DFT results

DFT-PBE predicts that AsMg<sub>6</sub>Sb<sub>3</sub> in No. 8 (remark: doubtful: the cell and its end members may not have kept one structure) has a ΔE<sub>mix</sub> vs. P-3m1 Mg<sub>3</sub>Sb<sub>2</sub> and P-3m1 Mg<sub>3</sub>As<sub>2</sub> of 14.38 meV/atom.